Simulation summary

With binary-encounter-Bethe (BEB) theory on G0W0 levels//ωB97X-D3(BJ), we obtain for gaseous SrBr (name: strontium monobromide) (remark: not checked against measurements) a total electron-impact ionization cross section at 50 eV of 10.5 Å², a total electron-impact ionization cross section at 70 eV of 9.76 Å², a total electron-impact ionization cross section at 100 eV of 8.55 Å², a total electron-impact ionization cross section at 200 eV of 5.89 Å², a total electron-impact ionization cross section at 500 eV of 3.11 Å² and a total electron-impact ionization cross section at 1000 eV of 1.81 Å².
Calculations on gaseous GaH2(AsH3) (name: (arsine)dihydridogallium) with binary-encounter-Bethe (BEB) theory on G0W0 levels//ωB97X-D3(BJ) (remark: not checked against measurements) yield a total electron-impact ionization cross section at 50 eV of 9.94 Å², a total electron-impact ionization cross section at 70 eV of 9.97 Å², a total electron-impact ionization cross section at 100 eV of 9.30 Å², a total electron-impact ionization cross section at 200 eV of 7.12 Å², a total electron-impact ionization cross section at 500 eV of 4.22 Å² and a total electron-impact ionization cross section at 1000 eV of 2.62 Å².
Calculations on gaseous W(OH)4 (name: tetrahydroxotungsten) with binary-encounter-Bethe (BEB) theory on G0W0 levels//ωB97X-D3(BJ) (remark: not checked against measurements) yield a total electron-impact ionization cross section at 50 eV of 13.2 Å², a total electron-impact ionization cross section at 70 eV of 14.2 Å², a total electron-impact ionization cross section at 100 eV of 14.2 Å², a total electron-impact ionization cross section at 200 eV of 11.8 Å², a total electron-impact ionization cross section at 500 eV of 7.23 Å² and a total electron-impact ionization cross section at 1000 eV of 4.46 Å².
With binary-encounter-Bethe (BEB) theory on G0W0 levels//ωB97X-D3(BJ), we obtain for gaseous IrCp(SMe2) (name: (cyclopentadienyl)(dimethyl sulfide)iridium) (remark: not checked against measurements; a ground state's spin is unsure) a total electron-impact ionization cross section at 50 eV of 32.6 Å², a total electron-impact ionization cross section at 70 eV of 33.4 Å², a total electron-impact ionization cross section at 100 eV of 31.7 Å², a total electron-impact ionization cross section at 200 eV of 24.5 Å², a total electron-impact ionization cross section at 500 eV of 14.1 Å² and a total electron-impact ionization cross section at 1000 eV of 8.47 Å².
With binary-encounter-Bethe (BEB) theory on G0W0 levels//ωB97X-D3(BJ), we obtain for gaseous Hf(NH3) (name: amminehafnium) (remark: not checked against measurements) a total electron-impact ionization cross section at 50 eV of 13.3 Å², a total electron-impact ionization cross section at 70 eV of 12.6 Å², a total electron-impact ionization cross section at 100 eV of 11.4 Å², a total electron-impact ionization cross section at 200 eV of 8.25 Å², a total electron-impact ionization cross section at 500 eV of 4.57 Å² and a total electron-impact ionization cross section at 1000 eV of 2.71 Å².
Calculations on gaseous Mo(NH3) (name: amminemolybdenum) with binary-encounter-Bethe (BEB) theory on G0W0 levels//ωB97X-D3(BJ) (remark: not checked against measurements; a ground state's spin is unsure) yield a total electron-impact ionization cross section at 50 eV of 11.9 Å², a total electron-impact ionization cross section at 70 eV of 11.9 Å², a total electron-impact ionization cross section at 100 eV of 11.1 Å², a total electron-impact ionization cross section at 200 eV of 8.50 Å², a total electron-impact ionization cross section at 500 eV of 4.88 Å² and a total electron-impact ionization cross section at 1000 eV of 2.93 Å².
Calculations on gaseous RuCp(dmpd) (name: (cyclopentadienyl)(2,4-dimethylpentadienyl)ruthenium) with binary-encounter-Bethe (BEB) theory on G0W0 levels//ωB97X-D3(BJ) (remark: not checked against measurements) yield a total electron-impact ionization cross section at 50 eV of 37.8 Å², a total electron-impact ionization cross section at 70 eV of 39.4 Å², a total electron-impact ionization cross section at 100 eV of 37.9 Å², a total electron-impact ionization cross section at 200 eV of 29.8 Å², a total electron-impact ionization cross section at 500 eV of 17.3 Å² and a total electron-impact ionization cross section at 1000 eV of 10.5 Å².
Calculations on gaseous Ni(CO)2(PH3) (name: dicarbonyl(phosphine)nickel) with binary-encounter-Bethe (BEB) theory on G0W0 levels//ωB97X-D3(BJ) (remark: not checked against measurements) yield a total electron-impact ionization cross section at 50 eV of 13.7 Å², a total electron-impact ionization cross section at 70 eV of 15.0 Å², a total electron-impact ionization cross section at 100 eV of 15.3 Å², a total electron-impact ionization cross section at 200 eV of 13.3 Å², a total electron-impact ionization cross section at 500 eV of 8.60 Å² and a total electron-impact ionization cross section at 1000 eV of 5.46 Å².
Calculations on gaseous Si(vinyl)3 (name: trivinylsilicon) with binary-encounter-Bethe (BEB) theory on G0W0 levels//ωB97X-D3(BJ) (remark: not checked against measurements) yield a total electron-impact ionization cross section at 50 eV of 19.1 Å², a total electron-impact ionization cross section at 70 eV of 19.7 Å², a total electron-impact ionization cross section at 100 eV of 18.8 Å², a total electron-impact ionization cross section at 200 eV of 14.4 Å², a total electron-impact ionization cross section at 500 eV of 8.27 Å² and a total electron-impact ionization cross section at 1000 eV of 4.96 Å².
Calculations on gaseous Pt(acac) (name: (acetylacetonato)platinum) with binary-encounter-Bethe (BEB) theory on G0W0 levels//ωB97X-D3(BJ) (remark: not checked against measurements) yield a total electron-impact ionization cross section at 50 eV of 23.1 Å², a total electron-impact ionization cross section at 70 eV of 24.4 Å², a total electron-impact ionization cross section at 100 eV of 23.9 Å², a total electron-impact ionization cross section at 200 eV of 19.3 Å², a total electron-impact ionization cross section at 500 eV of 11.5 Å² and a total electron-impact ionization cross section at 1000 eV of 7.04 Å².